First-principles data

compound; symmetry; case; method; remark; ΔE_f [eV/atom]
rhombohedral intermetallic IrRh2NiAl4; R-3m; -; r2SCAN+rVV10; doubtful: it includes the strain energy of another functional's geometry; -0.96
tetragonal barium scandium oxide (Ba2ScO4); I4/mmm; -; DFT (r2SCAN); -; -3.00
trigonal intermetallic AuInBi; P3m1; -; hybrid DFT (HSE06); doubtful: it includes the strain energy of another functional's geometry; -0.12
ZrGe; Pnma; -; PET-MAD-S 1.6 (machine-learned potential); -; -0.88
FrSnTe3; P-1; -; DFT (PBEsol); doubtful: it relaxed to a cell whose proportions differ from the given one's by over 8%; -0.43
monoclinic tantalum palladium nickel telluride (TaPdNiTe3); P21/m; nanosheet, 1-layer-thick film; PET-OMat-S (machine-learned potential); doubtful: it includes the strain energy of another functional's geometry; -0.39
tetragonal intermetallic BaYIn2; P4/mmm; -; hybrid DFT (HSE06); doubtful: it includes the strain energy of another functional's geometry; -0.54
Sc2PdGa3; P63/mmc; -; hybrid DFT (HSE06); doubtful: it includes the strain energy of another functional's geometry; -0.78